First-principles data

SnPb$_{6}$Si (P3m1); PET-OMat-S (machine-learned potential); formation energy from the elements 0.3 eV atom⁻¹
SrAu2 (Fd-3m); optPBE-vdW; formation energy from the elements -0.6 eV atom⁻¹